DFT results

When Ge substituting for Si (next to 6 Co, 1 Rh and 6 Si) in RhCo3Si4 (R3) (1 in 16) is calculated with GGA-PBE, the energy of substitution is 0.85 eV. We ran revPBE on a Cl dopant on an O site (site 1 of 4) in ordered Mg$_{0.25}$Zn$_{0.75}$O (P3m1) (1 in every 16 substituted) (remark: doubtful: it includes the strain energy of another functional's geometry) and found that its energy of substitution is 2.33 eV. We ran PET-OMat-S (machine-learned potential) on Al substituting for Mg in MgAg6Zn (P4/mmm) (1 in 4) and found that its energy of substitution is 0.40 eV. We ran GGA-PBE on P substituting for O (3-fold site) in SnSiO4 (Cmmm) (1 in 16) (remark: doubtful) and found that its energy of substitution is 5.35 eV. When a Bi dopant on a Pt site in SnPtS$_4$ (P3m1) (1 in every 4 substituted) is calculated with PET-OMat-S (machine-learned potential) (remark: doubtful: it includes the strain energy of another functional's geometry), the energy of substitution is 1.22 eV. We ran GGA-PBEsol on Sb substituting for Ge (site 4 of 5) in PbGe7 (Pmm2) (1 in 28) and found that its energy of substitution is 0.47 eV. When a Cu dopant on a Zn site in ScZnAlO$_4$ (R3m) (1 in every 4 substituted) is calculated with GGA-PBEsol, the energy of substitution is 2.64 eV. We ran SevenNet-0 (machine-learned potential) on a F dopant on an O site (2-fold site) in BiSi$_2$NbO$_8$ (I$\bar{4}$m2) (1 in every 24 substituted) and found that its energy of substitution is -0.68 eV. When an In dopant on a Sn site in TiSnS$_2$Se$_2$ (P3m1) (1 in every 4 substituted) is calculated with PET-OMat-S (machine-learned potential) (remark: doubtful: it includes the strain energy of another functional's geometry), the energy of substitution is 0.52 eV. We ran MACE-MPA-0 (machine-learned potential) on a Pd dopant on a Ni site (site 3 of 3) in NiCuAl$_3$ (P3m1) (1 in every 9 substituted) and found that its energy of substitution is -0.22 eV. We ran PET-OMAD-S (machine-learned potential) on Pb substituting for Al (next to 1 As and 3 P) in Al4P3As (Amm2) (1 in 16) and found that its energy of substitution is 1.98 eV. We ran GGA-PBE on Al substituting for Co in MnCoB4 (Pmm2) (1 in 4) (remark: doubtful: it includes the strain energy of another functional's geometry) and found that its energy of substitution is 1.66 eV. We ran BLYP on Sn substituting for In (site 2 of 2) in In2Ga3AlN6 (Cm) (1 in 6) (remark: doubtful: it includes the strain energy of another functional's geometry) and found that its energy of substitution is 1.33 eV. We ran LAK on a Cl dopant on an O site (site 2 of 3) in ScInAl$_2$O$_6$ (P$\bar{3}$m1) (1 in every 24 substituted) (remark: doubtful: it includes the strain energy of another functional's geometry) and found that its energy of substitution is 6.26 eV. We ran optB88-vdW on a Nb dopant on a Ti site in TiSnS$_4$ (P2/m) (1 in every 4 substituted) (remark: doubtful: it includes the strain energy of another functional's geometry) and found that its energy of substitution is 0.70 eV. We ran r²SCAN on an As dopant on a Ge site (site 3 of 6) in Ge$_6$Si (C2/m) (1 in every 36 substituted) and found that its energy of substitution is 0.70 eV.